LDA predicts that Al2BPAs2 (P3m1) (-1% biaxial strain in the (0001) plane) has a calculated bandgap energy of 0.44 eV. HISS predicts that In3P2Sb (Imm2) (on the lattice of In3P2As) has a calculated bandgap energy of 1.33 eV. HSE predicts that K2CaIBr3 (Cm) (+3% uniaxial strain along [010], other dimensions held) has a calculated bandgap energy of 4.62 eV. HSE gives BaLuCuSe3 (Cmcm) a calculated bandgap energy of 1.82 eV. DD-PBE0 gives SnNb2O6 (C2/c) a calculated bandgap energy of 2.67 eV. As measured, it has an optical gap of 2.3 eV (powder, diffuse reflectance). HSE predicts that Hf2Mn3Ir (R-3m) (-3% biaxial strain in the (11-20) plane) (remark: not the ground state) has a calculated bandgap energy of 0.00 eV. PBEsol+DMFT gives Sr2MnSnO6 (I4/m) a calculated bandgap energy of 2.23 eV. r²SCAN predicts that Ba2SrCaS4 (P2/m) (+2.25% uniaxial strain along [100], other dimensions held) has a calculated bandgap energy of 2.58 eV. HSE gives In2Ga2As3P (C2) a calculated bandgap energy of 1.01 eV. HSE gives Li2PtH6 (lithium hexahydridoplatinate(IV)) (Fm-3m) a calculated bandgap energy of 3.93 eV. GGA-PBEsol gives Ag2B (Pnnm) (on the lattice of Pt2B) a calculated bandgap energy of 0.00 eV. HSE predicts that Mo2W3C5 (Amm2) (on the lattice of Ta2W3C5) has a calculated bandgap energy of 0.00 eV. r²SCAN+D3(BJ) gives Ti3Mo3IrAl (R3) a calculated bandgap energy of 0.00 eV. DD-r²SCANH predicts that Mg2SiO4 (magnesium orthosilicate) (I-42d) (at 1.5 GPa) has a calculated bandgap energy of 8.96 eV. In experiments on Mg2SiO4 (forsterite, olivine, Pnma) at ambient pressure, the band gap is 8.8 eV (approximate). HSE gives Cd4Hg2STe5 (P3m1) a calculated bandgap energy of 0.39 eV. HSEsol predicts that Nb4ZnSiC2 (P-6m2) (on the lattice of Nb4ZnAlC2) has a calculated bandgap energy of 0.00 eV. LDA predicts that CsMg4PAs2 (P4/mmm) has a calculated bandgap energy of 1.12 eV. HISS predicts that LaRu2SiAs (I4mm) (-0.5% biaxial strain in the (001) plane) has a calculated bandgap energy of 0.00 eV. HSE gives Na2BaSiTe4 (I-42m) a calculated bandgap energy of 1.79 eV. r²SCAN0 gives ZnIn2S2Se2 (P1) a calculated bandgap energy of 3.09 eV. HISS predicts that Nb3Fe (Fm-3m) has a calculated bandgap energy of 0.00 eV. TASK predicts that Ti2Pt2AlSb (I-42d) has a calculated bandgap energy of 1.08 eV. v2-sregTM gives Sr2Au (Cmce) (on the lattice of Ba2Au) a calculated bandgap energy of 0.00 eV. DD-r²SCANH predicts that zinc-blende CdS (F-43m) (+0.8% uniaxial strain along [111]) has a calculated bandgap energy of 2.59 eV. In the lab, unstrained CdS (sphalerite, F-43m) shows a band gap of 2.42 eV (298 K).